DFT results

PBE predicts that Mg3SnGe2Si2N8 [P1] (remark: doubtful: the cell and its end members may not have kept one structure) has an energy of mixing from Mg2GeSiN4 and Sn2GeSiN4 in the Pc structure of 91.21 meV/atom.